Simulation summary

Formula; Symmetry; Case; Functional; Remark; Result
amorphous-phase InGaZnO4; -; "In atom (neighbours O at 2.05, 2.10, 2.13, 2.15 and 2.25 Å; nearest metal Ga at 3.04 Å; 4.07 Å from the defect) at an O vacancy (charge +1; the missing O was bonded to 1 In, 1 Ga and 1 Zn; nearest metals In at 1.9 Å, Zn at 2.1 Å, Ga at 2.3 Å, In at 3.0 Å and In at 3.4 Å)"; r²SCAN; "a learned potential made the glass; it may ionize in a larger cell; this form is never the stable one in HSE06"; "s-channel spin population in the atom's projector augmented-wave sphere 0.003 electrons; p contribution to the atom's net spin in its projector augmented-wave (PAW) sphere 0.001 electrons; on-site d spin population (PAW sphere) 0.000 electrons"
monoclinic HfO2; P21/c; Ti on Hf's site next to a vacancy of O, charge +1, spin 1/2, on the O site with 3 Hf at a mean 2.08 Å, about C1 symmetry, nucleus: Hf with 6 O at 2.00 to 2.21 Å, 3.56 Å from the atom with the most spin; PBEsol on HSE06 geometries; "hardly checked against measurements for such a metal; the isotropic part lacks core polarization"; "isotropic component of the ¹⁷⁷Hf hyperfine tensor -0.30 MHz; dipolar ¹⁷⁷Hf hyperfine coupling constant T (A∥ = a_iso + 2T) 1.96 MHz"
gas-phase dissociative ionization e⁻ + AlMe2(CH2Ph) → AlMe(CH2Ph) + CH3⁺ + 2 e⁻; -; -; r²SCAN-D4//ωB97X-D3(BJ); not checked against measurements; thermochemical threshold at 0 K 13.42 eV
Si-N bond-breaking reaction between the SiON model cluster Si(OSiH3)2(NH2)-NHSiH3 and water in aqueous solution; -; 3 further explicit waters, in pure water, an alternative to the lowest path found, associative path; r²SCAN-D4/SMD//B3LYP-D4; "this method missed its lab check; ωB97M-V's Si-N barriers are far below those from measured etch rates"; activation free energy at 25 °C (largest rise from the reactants or any earlier minimum) 68.9 kJ/mol
neutral Sr atom interacting with a neutral Tc atom in vacuum; -; lowest electronic state found; scalar-relativistic r²SCAN; -; "HOMO energy at 1.3 Å -4.68 eV; HOMO energy at 1.4 Å -4.29 eV; HOMO energy at 1.5 Å -3.60 eV; HOMO energy at 1.6 Å -3.10 eV; HOMO energy at 1.8 Å -2.50 eV; HOMO energy at 2 Å -3.42 eV"
gas-phase ligand exchange Cu(Me-amd) + SiH2Cl2 → CuCl + SiH2ClN(C(CH3)(NCH3))(CH3); -; Me-amd: N,N'-dimethylacetamidinate; ωB97M-V//ωB97X-D3(BJ); not checked against measurements; "enthalpy of reaction at 298 K -63.4 kJ/mol; free enthalpy of reaction ΔrG at 100 °C and 1 bar -57.0 kJ/mol; free enthalpy of reaction ΔrG at 200 °C and 1 bar -54.8 kJ/mol; free enthalpy of reaction ΔrG at 300 °C and 1 bar -52.6 kJ/mol; free enthalpy of reaction ΔrG at 400 °C and 1 bar -50.3 kJ/mol"
gas-phase reaction YCp3(NMe3) → YCp3 + NMe3; -; -; PBE0-D3(BJ); -; "d(Y-N) to the leaving ligand in the reactant 2.731 Å; total Wiberg-Mayer bond order to the leaving ligand 0.27; relaxed force constant of the cleaved bond, before cleavage 32 N/m; Σq_Bader over the atoms of the leaving ligand, reactant state 0.03 e; unrelaxed electronic dissociation energy 97 kJ/mol"
wurtzite-type AlN with Y substituting 25% of the cations in c-axis-oriented columns; -; stress-free, Al36Y12N48 cell; GGA-PBEsol; not checked against measurements; "lattice constant a 3.288 Å; unit-cell parameter c 5.102 Å"
chain-C6 adsorbed on Si-terminated Mo3Si(110); -; chain-C6: a chain of bare carbon atoms; rev-vdW-DF2; -; "q_Bader(ads) -4.88 e; work function change upon adsorption at one adsorbate per 1.35 nm² 0.10 eV; highest adsorbate normal-mode frequency (harmonic approximation) 1267 1/cm"
CH3F on Ru(0001) bearing a (2×2) quarter layer of O at hcp sites; -; coverage 0.99 per nm², intact; rev-vdW-DF2; not checked against measurements; binding energy to the surface (negative if bound) -0.46 eV
a-In–Ga–Zn–O with cation ratio In:Ga:Zn = 4:2:3; -; "O atom (bonded to 1 In, 1 Ga and 1 Zn; 2.51 Å from the defect) at an O vacancy (charge +2; the missing O was bonded to 2 In, 1 Ga and 1 Zn; nearest metals Zn at 1.8 Å, Ga at 2.5 Å, In at 2.6 Å, In at 2.7 Å and Zn at 3.5 Å)"; r²SCAN; "not checked against measurements; a learned potential made the glass; the structure isn't a minimum in HSE06; without the cell's charged background, about 0.2 eV higher per unit of positive charge; with the core hole its sign may differ"; "O 1s binding energy shift in the initial-state approximation, relative to the O mean in the pristine film 0.04 eV; defect-induced initial-state shift in the O 1s binding energy of the same atom 0.36 eV"
gas-phase reaction CHCCHO → CHCCO + H; -; -; r²SCAN-D4//PBE0-D3(BJ); -; reaction enthalpy at 298 K 329.5 kJ/mol
interstitial H in amorphous Ga-Zn oxide (Ga:Zn = 1:2); -; 156-atom sample no. 4; r²SCAN; "a learned potential made the glass; the activation energy is too high, to judge by measurements"; long-range migration barrier from the lowest-energy site, charge state +1 1.37 eV
SiO2(101) surface (α-cristobalite) bearing 4.9 OH/nm² as single silanols; -; "reaction O-SiPh(OMe)2* + H2O → O-Si(OH)(OMe)2* + C6H6 (co-reactant's ligand exchange; following O-H* + SiPh(OMe)3 → O-SiPh(OMe)2* + MeOH; the grafted Si is bonded to one O of the surface), 1.63 nm² cell"; ωB97M-V//r²SCAN+rVV10 with a CCSD(T) cluster correction; not checked against measurements; "adsorption energy before reaction (negative if bound) -0.71 eV; E_rxn (separated products vs. separated reactants) -0.81 eV; energy change from separated reactants to products still adsorbed on the surface -1.20 eV; desorption energy of the gaseous product 0.39 eV"
the reaction BO* → B* + O* on Mo(321); -; -; r²SCAN+rVV10//rev-vdW-DF2; the same calculation in rev-vdW-DF2 missed its lab check; Ea from the adsorbed reactant 0.89 eV
neutral Ne atom interacting with a neutral In atom in vacuum; -; lowest electronic state found, head-on collision, by centre-of-mass energy; scalar-relativistic CCSD(T); not checked against measurements; "r_min at 1 eV 2.103 Å; r_min at 3 eV 1.791 Å; r_min at 10 eV 1.487 Å; r_min at 30 eV 1.237 Å; r_min at 100 eV 0.973 Å; r_min at 300 eV 0.720 Å"